Calculated properties

m-hafnium oxide, La_{Hf}–F_{i} complex, charge -2, atom: O with 2 Hf at 2.00 to 2.09 Å, 1 La at 2.35 Å, 1 F at 2.38 Å and 1 O at 2.39 Å, 2.3 Å from the defect / PBEsol ΔSCF on r²SCAN geometries (remark: such values missed their lab check) / O 1s XPS chemical shift vs. the equivalent site in the defect-free crystal: -1.07 eV / O 1s core-level shift with respect to the site-averaged pristine bulk value: -1.30 eV
m-HfO2(001) on a-SiO2, O atom (bonded to 1 Si at 1.58 Å and 1 Hf at 2.01 Å with an angle of 117°; 3.4 Å from the defect's centre; 0.3 Å into the amorphous SiO2 from the interface) at an O vacancy with 2 Al in place of 2 Hf beside it (charge +2; 1.2 Å into the monoclinic HfO2 from the interface) in a stack / r²SCAN ΔSCF on HSE06 geometries (remark: atoms' shifts narrowly missed their lab check; one small model of the interface; atoms move off their sites) / O 1s binding energy shift with respect to the same atom without the defect: -0.06 eV
tantalum disilicide (#180), oxygen trapped by the tantalum vacancy, O next to 3 Si, including the vacancy's formation, O taken from H2O with release of H2, removed Ta referred to the pure element / r²SCAN+rVV10 on rescaled r²SCAN geometries (remark: not checked against measurements) / solution energy without ZPE correction: 3.97 eV / solution energy including r2SCAN zero-point energy: 3.74 eV
monoclinic ZrO2, space group P21/c, doped with lutetium (6.25% of cation sites) and containing 1.56% compensating oxygen vacancies, clamped to the polar phase's (001) plane at +2% biaxial strain, in its own lowest orientation, one quasi-random Zr30Lu2O63 cell / r²SCAN (remark: not checked against measurements) / computed bandgap energy (counting any defect levels): 3.97 eV
amorphous In-Ga oxide (In:Ga = 1:5), O atom (bonded to 3 Ga; 2.86 Å from the defect) at an O vacancy with one H 3.0 Å away (charge -1; as H on metal; the missing O was bonded to 3 Ga; the metals nearest to the vacant site are Ga at 1.4 Å, Ga at 1.7 Å, Ga at 2.2 Å, Ga at 3.5 Å and Ga at 3.5 Å) / r²SCAN (remark: such values missed their lab check; a learned potential made the glass; metals trap two of the electrons, and in HSE06 such forms are almost never as stable as charge +1; includes a lasting rearrangement of the glass) / ¹⁷O quadrupolar coupling constant C_Q: 4.85 MHz / electric-field-gradient (EFG) asymmetry η: 0.51
AlCp adsorbed on Al/Cu-terminated θ-CuAl2(101) / optB88-vdW//rev-vdW-DF2 (remark: the same calculation in rev-vdW-DF2 missed its lab check) / formation energy (against AlCp(g)): -1.56 eV / E_form (ref. Al(s), CH4(g), H2(g)): 5.02 eV
amorphous indium-gallium oxide (2:1 In:Ga), O atom (bonded to 3 In; to 3 In and 1 Ga without the defect; 1.57 Å from the defect) at interstitial H (charge +1; as a hydroxyl; nearest metals In at 2.3 Å, In at 2.5 Å, In at 2.8 Å, In at 2.8 Å and In at 2.8 Å) / LAK on r²SCAN geometries (remark: such values missed their lab check; a learned potential made the glass) / ¹⁷O quadrupolar coupling constant C_Q: 3.42 MHz
a-SiO2 (4.1 OH/nm²), band of the skeletal bend at C bonded to three C and Ru (mixed with the antisymmetric Ru-C stretch of CH bonded to two C and Ru; one mode per cell) at the reacting site before the step O-H* + O-Ru(EtCp)* → (O)2Ru* + EtCpH (earlier: Ru(EtCp)(dmpd) binds at O-H and loses dmpd as Hdmpd; dmpd = 2,4-dimethylpentadienyl), 1.5 nm² cell / PBEsol (remark: such values missed their lab check in r2SCAN+rVV10; one small patch, and a learned potential made the glass) / harmonic vibrational frequency: 587 1/cm
rearranged form of amorphous Al2O3 with F, one impact of a neutral 5 eV H atom, incident along the normal, aimed at a point 0.1 Å from the highest Al atom, on a line that passes 0.84 Å from F 1.3 Å above the top and 0.10 Å from Al at the top, slab at 0 K, at the moment of the greatest force on the projectile / r²SCAN+rVV10 on r²SCAN geometries (remark: not checked against measurements; one trajectory, not a mean; a learned potential made the glass) / potential energy V (zero for the slab at rest with the projectile far away): 2.32 eV
β-Si3N4 (P63/m), C on N's site next to Ge on Si's site, in its lowest form at each charge / DD-r²SCAN (remark: not checked against measurements) / lowest eigenvalue of the elastic dipole tensor in charge state -1, with the Fermi level at the VBM (positive for lattice expansion): 6.6 eV / intermediate principal value of the elastic dipole tensor (positive = expansive) for charge state -1, Fermi level at the VBM: 15.2 eV / maximum eigenvalue of the elastic dipole tensor P_ij for q = -1 and E_F = E_VBM (positive = expansive): 16.3 eV
bare (111)-oriented aluminum surface, surface Al atom (bonded to 6 Al, and to Cl and Ta of the adsorbate; 0.3 Å above the adsorbate-free surface's top heavy atom) beside the adsorbed product of the step TaCl5 → TaCl4* + Cl*, coverage 0.91 per nm² / r²SCAN on r²SCAN+rVV10 geometries (remark: the product may have lower forms) / atoms-in-molecules (AIM) charge on Al in the ground state: 0.71 e / Bader charge of Al with the core hole (hole charge included): -0.52 e
breakup of surface-bound RhCl(PF3)2 into adsorbed RhCl(PF3) and PF3 fragments on the (111) face of rhodium already carrying 7.6 CO per square nanometer, 1.57 nm² cell / harmonic transition-state theory on RPBE//rev-vdW-DF2 (remark: the barrier may be too high, as the path starts above the reactants' lowest state; an earlier saddle may be higher; may be too fast, as any rise to the separated fragments isn't counted) / log10 of the rate constant of the forward reaction in s⁻¹ at 200 °C: 4.6 / log10 of the rate constant of the forward reaction in s⁻¹ at 300 °C: 6.0 / log10 of the rate constant of the forward reaction in s⁻¹ at 400 °C: 6.9 / log10 of the unblocked reaction probability per gas-surface encounter at 300 °C (no blocking by the layer): -14.1